When Zr8Sn2C3N3 (space group P-3m1) is calculated with r2SCAN (remark: metallic, and in good metals electrons carry most of the heat), the bulk-to-shear modulus ratio is 1.57, the v$_{l}$ is 6.82 km s⁻¹, the transverse sound velocity is 4.00 km s⁻¹, the v$_{m}$ is 4.44 km s⁻¹, the Debye temperature θ$_{D}$ is 534 K and the glass limit of κ$_{lat}$ is 1.4 W/m·K.
We ran r2SCAN on NbGa2 (space group Pnma) and found that its abs. cross section per particle volume (small sphere in water, 400–700 nm) is 11 μm²/μm³ and its abs. cross section per particle volume (small sphere in water, 700–1350 nm) is 4.3 μm²/μm³.
When monoclinic lithium erbium tungsten oxide (LiErW$_{2}$O$_{8}$) (space group P2/c) is calculated with r2SCAN, the C$_{11}$ is 207 GPa, the C$_{12}$ is 64.1 GPa, the C$_{13}$ is 83.0 GPa, the C$_{22}$ is 124 GPa, the C$_{23}$ is 67.8 GPa and the C$_{33}$ is 199 GPa.
When LaZnAsO (space group R-3m) is calculated with r2SCAN, the E above hull is 27 meV per atom, the cohesive energy is 4.84 eV atom⁻¹ and the density is 6.29 g/cc.
When monoclinic MgCrAs$_{2}$O$_{7}$ (space group P2$_{1}$/c) is calculated with r2SCAN+U, the effective mass of electrons at an angle of 4° to the crystallographic c axis is 0.43 m₀, the electron effective mass at 4° from the normal to the bc plane is 0.48 m₀ and the m$_{e}$* along b is 0.49 m₀.
When Cu6ZnO8 (space group Fm-3m) is calculated with r2SCAN, the free-carrier plasma frequency is 1.57 eV, the v$_{F}$,rms is 2.48 ×10⁵ m/s, the ρλ is 53.9 ×10⁻¹⁶ Ω m² and the spin polarization of the current is 85 %.
We ran r2SCAN+U on trigonal Ba$_{3}$MnSb$_{2}$O$_{9}$ (space group P$\bar{3}$m1) and found that its C$_{11}$ is 252 GPa, its C$_{12}$ is 81.9 GPa, its C$_{13}$ is 75.6 GPa, its C$_{33}$ is 264 GPa, its C$_{44}$ is 72.3 GPa and its C$_{14}$ is 10.8 GPa.
When orthorhombic thorium gold carbide (Th$_{3}$AuC) (space group Cmcm) is calculated with r2SCAN, the mean net atomic charge of Th from Bader analysis is 1.32 e, the mean net atomic charge of Au from Bader analysis is -1.86 e and the mean net atomic charge of C from Bader analysis is -2.11 e.
When tetragonal Fe-Mn-Ga compound Fe$_{2}$MnGa (space group I4/mmm) is calculated with r2SCAN, the L* value is 80, the a* is 3, the b* value is 2 and the C*$_{ab}$ is 3.
We ran r2SCAN on tetragonal Ca$_{2}$Ni$_{2}$GeSi (space group P4mm) and found that its V/N is 18.7 Å^3/atom.
When orthorhombic Ta-V-Ru compound Ta$_{3}$VRu$_{4}$ (space group Pmmm) is calculated with r2SCAN, the maximum spin moment within an atomic sphere is 1.75 μB.
When monoclinic yttrium zirconium tantalum nitride (YZrTaN$_{3}$) (space group P2$_{1}$/m) is calculated with r2SCAN, the mean net atomic charge of Y from Bader analysis is 1.90 e, the mean net atomic charge of Zr from Bader analysis is 2.02 e, the mean net atomic charge of Ta from Bader analysis is 1.64 e and the mean net atomic charge of N from Bader analysis is -1.85 e.
When Cs2RbFeCl6 (space group Fm-3m) is calculated with r2SCAN+U+rVV10, the chlorine 3p occupation number per atom is 5.7 and the occupied Cl 3p band center relative to the valence band maximum is -1.11 eV.
We ran r2SCAN+rVV10 on tetragonal francium magnesium hydride (Fr$_{3}$MgH$_{5}$) (space group I4/mcm) and found that its V/N is 24.9 Å^3/atom.
We ran r2SCAN on Zr2AuN (space group Cmcm, No. 63) and found that its interband imaginary permittivity ε″ at 3 eV is 12 and its interband imaginary permittivity ε″ at 5 eV is 8.9.
When cubic strontium lanthanum arsenide (Sr$_{3}$LaAs$_{3}$) (space group P2$_{1}$3) is calculated with r2SCAN + SOC, the valence-band split-off energy is 0.24 eV, the valence-band spin-splitting energy is 0.00 meV and the conduction-electron spin splitting is 0.00 meV.
When monoclinic Ga$_{2}$Te$_{2}$S (space group Cc) is calculated with r2SCAN+rVV10, the mean net atomic charge of Ga from Bader analysis is 0.88 e, the mean net atomic charge of Te from Bader analysis is -0.44 e and the mean net atomic charge of S from Bader analysis is -0.87 e.
When tetragonal Cr-Ni-Zn compound CrNi$_{4}$Zn$_{3}$ (space group P4/mmm) is calculated with r2SCAN, the free-carrier plasma frequency is 2.96 eV, the v$_{F}$,rms is 2.66 ×10⁵ m/s, the ρλ is 18.4 ×10⁻¹⁶ Ω m², the min. plasma freq. is 2.93 eV, the largest intraband plasma frequency is 2.97 eV and the figure of merit ρλ along the optimal transport axis is 17.4 ×10⁻¹⁶ Ω m².
We ran r2SCAN on the 237Np Mössbauer parameters of rhombohedral sodium uranium neptunium nitride (Na$_{4}$U$_{3}$NpN$_{8}$) (space group R$\bar{3}$m) and found that its chemical isomer shift of neptunium with respect to NpAl$_{2}$ is -9 mm/s.
We ran r2SCAN on cubic zirconium iron phosphide (ZrFe$_{4}$P$_{12}$) (space group Im$\bar{3}$) and found that its d$_{NN}$(Fe–P) is 2.22 Å and its d$_{NN}$(Zr–P) is 2.92 Å.
When orthorhombic La-Ag-Al compound LaAg$_{3}$Al$_{2}$ (space group Cmmm) is calculated with r2SCAN, the formation energy from the elements is -0.36 eV atom⁻¹.
When hexagonal Li-Ce-In compound LiCe$_{2}$In$_{3}$ (space group P6$_{3}$/mmc) is calculated with r2SCAN, the electric field gradient V$_{zz}$ at Li is 0.07 ×10²¹ V/m², the asymmetry parameter η of the Li EFG tensor is 0.02, the magnitude of e²qQ/h at the Li site is 0.063 MHz, the highest zero-field quadrupole resonance frequency of the Li nuclei is 0.031 MHz, the electric field gradient V$_{zz}$ at In is 12.2 ×10²¹ V/m² and the asymmetry parameter η of the In EFG tensor is 0.50.
We ran HSE06 on triclinic potassium lead chloride (K$_{3}$Pb$_{2}$Cl$_{8}$) (space group P$\bar{1}$) and found that its computed bandgap energy is 0.85 eV.
When tetragonal Sc-Ag compound ScAg$_{8}$ (space group I4/mmm) is calculated with r2SCAN, the maximum ρλ over the transport axes is 14.5 ×10⁻¹⁶ Ω m².
When orthorhombic YScCmSbO$_{7}$ (space group Imma) is calculated with r2SCAN, the V/N is 12.9 Å^3/atom.
When YAgTe2 (space group P-421m) is calculated with r2SCAN+rVV10, the silver 4d occupation number per atom is 9.9, the occupied Ag 4d band center relative to the valence band maximum is -4.10 eV, the yttrium 4d occupation number per atom is 1.9, the tellurium 5s occupation number per atom is 1.7, the occupied Te 5s band center relative to the valence band maximum is -11.06 eV and the tellurium 5p occupation number per atom is 4.7.
We ran r2SCAN on tetragonal Sc-Mg-Pd compound Sc$_{2}$MgPd$_{2}$ (space group P4/mbm) and found that its V/N is 19.1 Å^3/atom.
When tetragonal LaCo$_{2}$SbAs (space group P4/nmm) is calculated with r2SCAN, the lanthanum 5d occupation number per atom is 2.3, the centre of gravity of the occupied La 5d states with respect to the Fermi energy is -2.93 eV, the lanthanum 4f occupation number per atom is 0.2, the centre of gravity of the occupied La 4f states with respect to the Fermi energy is -1.80 eV, the cobalt 3d occupation number per atom is 7.9 and the centre of gravity of the occupied Co 3d states with respect to the Fermi energy is -1.77 eV.
When orthorhombic barium calcium magnesium arsenide (BaCaMgAs$_{2}$) (space group Cmc2$_{1}$) is calculated with r2SCAN+rVV10, the electric field gradient V$_{zz}$ at Ba is 5.80 ×10²¹ V/m², the asymmetry parameter η of the Ba EFG tensor is 0.99, the magnitude of e²qQ/h at the Ba site is 33.1 MHz, the highest zero-field quadrupole resonance frequency of the Ba nuclei is 19.1 MHz, the electric field gradient V$_{zz}$ at Ca is 1.70 ×10²¹ V/m² and the asymmetry parameter η of the Ca EFG tensor is 0.30.
When monoclinic strontium calcium neptunium oxide (Sr$_{2}$CaNpO$_{6}$) (space group P2$_{1}$/c) is calculated with r2SCAN+U, the d$_{NN}$(Np–O) is 2.06 Å, the d$_{NN}$(Ca–O) is 2.32 Å and the d$_{NN}$(Sr–O) is 2.50 Å.
When monoclinic rubidium plutonium tin fluoride (RbPuSn$_{2}$F$_{8}$) (space group P2/m) is calculated with r2SCAN+rVV10, the onset of opposite-spin states below the top of the valence band is 1.79 eV and the spin splitting between the conduction band edges is 0.57 eV.
We ran r2SCAN on monoclinic Mn-Pd-Pt compound Mn$_{2}$Pd$_{8}$Pt (space group C2/m) and found that its maximum spin moment within an atomic sphere is 4.14 μB.